| compound | space group | case | method | remark | result |
|---|---|---|---|---|---|
| clean Ru(0001) | - | N atom (bonded to H, C and N, and to Ru of the surface) of intact adsorbed 1,2,4-triazole, at a coverage of 0.99/nm² | PBEsol ΔSCF on r2SCAN+rVV10 geometries | not checked against measurements | core-level N 1s binding-energy shift (relative to N bonded to H, C and N in gaseous triazole, after adding the adsorbate-free surface's work function) -1.81 eV |
| Mo₂CoB₂ | Immm, #71 | r²SCAN geometry, a < b < c setting | r2SCAN meta-GGA | - | ρ₀λ product along a (constant mean free path approximation) 10.3 ×10⁻¹⁶ Ω m²; (ρ₀λ)_b, constant mean free path 8.54 ×10⁻¹⁶ Ω m²; c-axis ρ₀λ figure of merit in the constant-mean-free-path approximation 13.9 ×10⁻¹⁶ Ω m²; ρ·λ (constant-MFP model, with ρ taken as 3/Tr σ) 10.5 ×10⁻¹⁶ Ω m² |
| V_O + NH complex near the a-HfO₂/a-InGa₃Zn₂O₈ interface | - | within non-crystalline InGa₃Zn₂O₈, 0.7 Å from interface no. 1 | HISS | one site in one model; a nearby site is lower; a lower state of another sort isn't counted; a lower structure may be missing; the passivant doesn't stay bonded at the defect; includes a wider rearrangement of the stack; not checked against measurements | BE w.r.t. free NH radical (EF at amorphous InGa₃Zn₂O₈ VB maximum, positive = bound) 7.51 eV; binding energy relative to an isolated NH radical (positive if bound) with the Fermi level at midgap of amorphous InGa₃Zn₂O₈ 3.70 eV |
| Al(CH₃CH(CH₂)CH₃)2(ad) → Al(CH₃CH(CH₂)CH₃)(ad) + CH₃CH(CH₂)CH₃(ad) on CoAl(110) (Al/Co-terminated) | - | - | rev-vdW-DF2 | this method missed its lab check | intrinsic activation energy of the surface step, from the adsorbed reactant 0.22 eV |
| amorphous SiO2 with 4.1 OH per nm² | - | etch step (*O)3SiF + NH3(g) → (*O)2SiF(NH2) + *OH (NH3 breaking the Si-O back bond), at the Si that starts bonded to F at 1.58, O at 1.60, O at 1.61 and O at 1.63 Å, whose 1.61 Å bond breaks, 1.45 nm² cell | r2SCAN+rVV10 | one patch of a glass that a learned potential made; one site of one small amorphous model; the reference surface relaxed to a lower form; the surface is metastable, as it has a lower form | ZPE(TS) − ZPE(adsorbed reactant) 0.01 eV; ZPE correction to ETS (referenced to the separated reactants) 0.12 eV; ZPE correction to E_ads (before reaction) 0.1 eV; vibrational zero-point correction to the product energy with respect to the infinitely separated reactants 0.08 eV |
| a-In-Ga-Zn-O (In:Ga:Zn = 1:4:1) containing an O_i defect | - | site-averaged, Fermi level at the conduction band minimum (n-type limit), ½O₂ reference | DD-PBE0 | a learned potential made the glass; not checked against measurements, and a related check on crystals missed | formation energy in charge state 0 0.90 eV; formation energy in charge state -2 -2.68 eV |
| the aqueous equilibrium [Mn(C3H4N2)(H2O)5]²⁺ ⇌ [Mn(C3H4N2)(OH)(H2O)4]⁺ + H⁺ | - | ligand, in any protonation state: pyrazole | ωB97M-V/SMD//B3LYP-D4 with 12 explicit outer waters | this method missed its lab check; the method's mean absolute error on like measurements is 1.6 log units | acid dissociation constant (pKa) at 25 °C 9.0; standard Gibbs free energy change for the reaction at 25 °C 51.3 kJ mol⁻¹ |
| In/W co-substituted rutile TiO₂ (2 In and 1 W per 8 f.u., each replacing one Ti) | - | most stable arrangement identified, unstressed, Imm2 (No. 44), ideal rutile frame with a ≤ b | DFT (PBEsol) | not checked against measurements | a 4.719 Å; unit-cell edge length b 4.719 Å; unit cell parameter c 3.044 Å; Vf.u. 33.87 Å3; largest departure of a unit-cell angle from 90° 2.4 ° |
| aqueous cleavage of the Si-O bond of Si(C2H5)(OH)2-OSiH3 (a cluster model of a low-k film or a silane's monolayer) by water | - | 3 additional explicit water molecules, pure water, associative mechanism | ωB97M-V/C-PCM//B3LYP-D4 | this method missed its lab check | Gibbs free energy barrier at 25 °C (largest rise from the reactants or any preceding minimum) 116.7 kJ mol⁻¹; common logarithm of the transition-state theory (TST) rate per bond per second in pure water at 25 °C -7.6 |
| bare NiSi(010), in the setting Pnma, whose b is the shortest axis | - | surface Si atom (bonded to 4 Ni and Si, and to Cl of the adsorbate; level with the adsorbate-free surface's top heavy atom) beside intact adsorbed WOCl4, coverage 0.89 per nm² | PBEsol ΔSCF on r2SCAN+rVV10 geometries | its lab check passed, but had no case like this; the thin slab distorts; the surface is metastable, as it has a lower form; at best metastable, as a reacted form is lower | Si 2p3/2 BE (vs. EF, one-point calibration to experiment) 100.01 eV; Si 2p3/2 chemical shift referenced to the substrate's own Si 2p3/2 line 0.25 eV |
| Pca2₁ HfO₂ with 6.25% Gd on cation sites, compensated by vacancies on 1.56% of O sites | - | film orientation (111), -3% biaxial strain, Hf₃₀Gd₂O₆₃ simulation cell, one quasi-random structure | r2SCAN meta-GGA | not checked against measurements; 4f levels left out | calculated band gap (counting any defect levels) 3.83 eV |
| L12 Al3Sc(111) / about 5 Å of melt-quenched TaN / L12 Al3Sc(111) junction | - | lowest-energy of 3 small samples, listed bottom to top, close-packed rows parallel, both leads aligned | DFT (PBEsol) | the same calculation in r2SCAN missed its lab check; a learned potential made the glass; the film has reacted with the leads | lowest unrelaxed work of separation among the cuts 2.77 J m-2; rigid work of separation (between the lower Al3Sc and the TaN) 4.46 J/m²; rigid work of separation (between the TaN and the upper Al3Sc) 4.63 J/m² |
| Al₃Sc | Pm3̄m, #221 | randomly located hydrogen interstitial defects (H_i), 2.9 per 100 lattice sites, initial site selected by a machine-learning potential | DFT (PBEsol) | the interstitials may not be on their most stable site | shortest H–H distance 2.34 Å; d_min(H–Sc) 1.91 Å; d_min(H–Al) 1.83 Å; shortest Sc–Sc distance 4.04 Å; d_min(Sc–Al) 2.80 Å; shortest Al–Al distance 2.71 Å |
| the gas-phase reaction SiH2(NH3) → SiH2 + NH3 | - | - | a collision-limit estimate on PBE0-D3(BJ) | not checked against measurements | log10(k∞,max/s⁻¹) at 200 °C 3.5; log10(k∞,max/s⁻¹) at 300 °C 5.8; log10(k∞,max/s⁻¹) at 400 °C 7.4 |
| gaseous Co(MeCp)2 | - | name: bis(methylcyclopentadienyl)cobalt | ωB97M-V//ωB97X-D3(BJ) | the double hybrid and the other functionals disagree | vertical ionisation energy (VIE) 5.52 eV; adiabatic IE 5.34 eV |
| isolated neutral Li–Ga diatomic system | - | lowest electronic state found, relative to the separated-atom limit | scalar-relativistic r2SCAN | not checked against measurements | two-body interaction energy at 0.7 Å separation 75.43 eV; two-body interaction energy at 0.8 Å separation 46.35 eV; two-body interaction energy at 0.9 Å separation 29.61 eV; two-body interaction energy at 1 Å separation 19.65 eV; two-body interaction energy at 1.1 Å separation 13.43 eV; two-body interaction energy at 1.2 Å separation 9.328 eV |
| InGaZnO₄ with an amorphous structure | - | Zn atom (bonded to 4 O; to 5 O without the defect; 2.50 Å from the defect) at an O vacancy (charge 0; the missing O was bonded to 1 In, 1 Ga and 2 Zn; nearest metals Ga at 1.8 Å, In at 2.3 Å, Zn at 2.5 Å, Zn at 2.5 Å and Zn at 3.2 Å) | r2SCAN meta-GGA | not checked against measurements; a learned potential made the glass; with the core hole its sign may differ | Zn 1s binding energy shift without final-state effects, relative to the Zn average in the defect-free film 0.22 eV; initial-state ΔBE(Zn 1s) vs. the same atom without the defect 0.64 eV |
| β-Si₃N₄(0001) with 6.0 NH₂/nm² and 6.0 NH/nm² | - | band of the symmetric N-H stretch of NH2 bonded to Si (2 modes per cell) at the reacting site after the step N-MoF5* + NH3 → N-MoF4(NH2)* + HF (earlier: MoF6 binds at N-H and loses F as HF; one surface proton had also moved), simulation cell of 1.5 nm² | DFT (PBEsol) | not checked against measurements; the product may have lower forms | out-of-plane IR intensity per cell 1.4 km/mol |
| clean TiN(100) | - | reaction [C6H6N]* + Ru(PhEt)(Et-chd) → [C6H6N]Ru(PhEt)* + Et-chd (Ru(PhEt)(Et-chd) = (1-ethyl-1,4-cyclohexadiene)(ethylbenzene)ruthenium) at a full inhibitor layer of aniline (bound by aniline → C6H6N* + ½ H2; 4.5 per nm²), less one molecule per cell,, lateral cell area 1.78 nm², under 10 Pa of gas | transition-state theory on r2SCAN+rVV10 | not checked against measurements; from a constrained structure, not a true saddle; its electronic state is in doubt; with estimated vibrations | log₁₀ of the net reaction rate per surface site (s⁻¹) at 150 °C, side reactions ignored -19.5; log₁₀ of the net reaction rate per surface site (s⁻¹) at 250 °C, side reactions ignored -16.0; log₁₀ of the net reaction rate per surface site (s⁻¹) at 350 °C, side reactions ignored -13.6 |
| clean Mo(110) | - | MoCl5 adsorbed on a full inhibitor layer of hexafluoroacetylacetone (enol) (bound by Hhfac → C5HO2F6* + ½ H2; 2.6 per nm²), lateral cell area 1.54 nm², under 10 Pa of gas | transition-state theory on r2SCAN+rVV10 | not checked against measurements; the adsorbed precursor has a lower state, perhaps behind a barrier; with estimated vibrations | log10 of the fractional coverage of physisorbed or chemisorbed intact molecules in equilibrium with the gas at 400 °C, not counting reactions -9.2 |
| non-crystalline In–Ga–Zn oxide with [In]:[Ga]:[Zn] = 4:2:3 | - | O atom (neighbours Ga at 1.85 Å (which has 4 O), Ga at 1.85 Å (4 O), In at 2.21 Å (6 O)), quenched structure 2, no defects, broadening of 1 eV, energy axis shifted so the ZnO peak matches experiment | r2SCAN with half a core hole | not checked against measurements; a learned potential made the glass | oxygen K-edge photoabsorption cross section at peak 1 of 3 1.01 Mb; cross section at the 2nd of 3 maxima in the O K-edge NEXAFS 1.28 Mb; oxygen K-edge X-ray absorption cross section at peak 3 of 3 0.42 Mb |
| stack of nitrided SiO2 on Si(001) | - | interface (1) | HISS | one small model of the interface; the same calculation in HSE06 missed its lab check | VBO, Si relative to a-SiO₂, Ev(Si) − Ev(a-SiO₂) 4.31 eV; conduction band step going from Si up to amorphous SiO₂ 2.83 eV |
| amorphous InZnO_x (In/Zn = 1/3) | - | O atom (bonded to 1 In and 3 Zn; 3.04 Å from the defect) at interstitial H (charge -1; as a hydroxyl; nearest metals Zn at 2.2 Å, Zn at 2.4 Å, Zn at 2.4 Å, Zn at 2.4 Å and Zn at 2.4 Å) | r2SCAN meta-GGA | not checked against measurements; a learned potential made the glass; it may ionize in a larger cell; metals trap two of the electrons, and in HSE06 such forms are almost never as stable as charge +1; without the cell's charged background, about 0.2 eV higher per unit of positive charge; with the core hole its sign may differ | O 1s binding energy shift without final-state effects, relative to the O average in the defect-free film 0.29 eV; initial-state ΔBE(O 1s) vs. the same atom without the defect -0.04 eV |
| Si(100)-(2×1) with the dangling bond of every dimer atom saturated by one H | - | adsorbed product of the step Si-H* + SiCl4 → Si-SiCl3* + HCl, at a coverage of 0.85/nm² | r2SCAN on r2SCAN+rVV10 geometries | the product may have lower forms | vacuum level with the adsorbate relative to that of the adsorbate-free surface 0.35 eV |
| vacuum-separated ZrO₂ (001) slab containing 6 cation planes and constructed from the tetragonal structure (space group P42/nmc) | - | uncapped and unpassivated, modeled in a 1×2 cell, hkl referred to a 3.6 × 3.6 × 5.2 Å unit cell | HSE06 on r2SCAN+rVV10 geometries | this method missed its lab check; the k-mesh can miss a band edge | average bulk-referenced IP of the two surfaces 8.85 eV |
| tetragonal HfO₂ | - | Cr_Hf | r2SCAN meta-GGA | this charge state isn't settled | r_min(Cr–O), charge state q = +2 1.67 Å; off-center displacement of Cr (charge state +2) 0.00 Å; r_min(Cr–O), charge state q = +1 1.73 Å; off-center displacement of Cr (charge state +1) 0.00 Å; r_min(Cr–O), charge state q = -2 2.06 Å; off-center displacement of Cr (charge state -2) 0.24 Å |
| monolayer Ga₂Se₃ in the α-In₂Se₃ structure | - | relaxed from a polar start, fourfold metal below and sixfold above | r2SCAN+rVV10 | not checked against measurements | thickness d (outermost atomic plane to outermost atomic plane) 6.29 Å; height of the middle anion above the metals' mean 0.361 Å; vertical 2D polarization (up is positive) -11.38 pC/m; electrostatic potential offset of the upper vacuum from the lower vacuum -1.285 V |
| aqueous cleavage of the Si-O bond of SiF3-OB(OH)3⁻ (a cluster model of borosilicate glass) by water (helped by H3PO4) | - | microsolvated by 3 extra waters, 1 mol/L etchant, associative route | LC-ωPBE-D3(BJ)/SMD//B3LYP-D4 | this method missed its lab check; the change with temperature is unreliable | common logarithm of the transition-state theory (TST) rate per bond per second in 1 molar etchant at 80 °C 7.3; common logarithm of the transition-state theory (TST) rate per bond per second in 1 molar etchant at 160 °C 6.2 |
| rutile SnO₂ | - | Zr_Sn, direction-averaged, at a neutral defect density of 1e20 cm^-3 | HSE06 (partly with r2SCAN force constants) + T-matrix and Boltzmann transport | the same calculation in r2SCAN missed its lab check | lattice thermal conductivity at room temperature with a boundary scattering length of 20 nm 11.8 W/mK; lattice thermal conductivity at room temperature with a boundary scattering length of 100 nm 22.5 W/mK; lattice thermal conductivity at room temperature with a boundary scattering length of 1000 nm 35.6 W/mK |
| gas-phase reaction Sc(Me-amd)3 → Sc(CH3NC(CH3)NCH2)(Me-amd)2 + H | - | Me-amd: N,N'-dimethylacetamidinate | rev-vdW-DF2//PBE0-D3(BJ) | not checked against measurements | ΔH_rxn at 298 K 340.8 kJ mol⁻¹ |
| P21/c-phase HfO₂ with 3.12% of cation sites Gd, 3.12% of cation sites Sc and 1.56% of O sites vacant to compensate charge | - | no applied stress, one SQS realization with cell contents Hf₃₀GdScO₆₃ | DFT-LDA | not checked against measurements | shortest cell edge in the pseudocubic setting 5.067 Å; second-longest pseudocubic lattice parameter 5.148 Å; longest cell edge in the pseudocubic setting 5.221 Å |
| gaseous HfF(OH)2 | - | name: fluorodihydroxohafnium | r2SCAN-D4//ωB97X-D3(BJ) | not checked against measurements | vertical ionisation energy (VIE) 7.30 eV; adiabatic IE 6.93 eV; vertical first electron affinity 0.40 eV; EA (adiabatic) 0.55 eV; anion VDE 1.03 eV |